Calculations on the CH3CH(C)NCHCNCCH2 + O → CH3CH(C)NCHCNCCH + OH reaction with all species adsorbed on Ni(111) with harmonic transition-state theory on optB88-vdW//rev-vdW-DF2 (remark: the same calculation in rev-vdW-DF2 missed its lab check on barriers) yield a log10 k_fwd (s⁻¹ per site, unit coverages) at 200 °C of 3.9, a log10 k_fwd (s⁻¹ per site, unit coverages) at 300 °C of 5.6, a log10 k_fwd (s⁻¹ per site, unit coverages) at 400 °C of 6.8 and a lg(k_rev/s⁻¹) at 300 °C, site-normalised, unit coverages of 5.7.
Calculations on the reaction Ru(dmbd)(CO)2* + H2 → Ru(dmbd)(CO)(H2)* + CO on amorphous TiO2 slab with a coverage of 4.1 OH nm⁻², holding the Ru(dmbd)(CO)2 fragment left when Ru(dmbd)(CO)3 loses CO (surface cell area 1.46 nm²) with r2SCAN+rVV10 (remark: not checked against measurements; one patch of a glass that a learned potential made; the ligand could probably leave far faster unaided) yield an Ea from the adsorbed state of 1.91 eV and a ΔE‡ relative to the separated reactants of 1.65 eV.